First-principles data

Crystal, Symmetry, Method, Result
Nb₄C₃O₂, Cm, r²SCAN, energy of formation -1.15 eV per atom
NaLiPbSnBi6, R3m, r2SCAN+rVV10, volume 31.5 Å³ per atom
NiSc₄N₄, I4/mmm, "r2SCAN, with independent particles", film's extinction coefficient k at 193 nm 1.48; film's refractive index n at 193 nm 2.21
hübnerite (manganese tungsten oxide), -, "Meep, on r2SCAN+U with the gap of HSE06", wire-grid extinction ratio at 193 nm 45.1 dB; wire-grid transmittance at 193 nm 27 %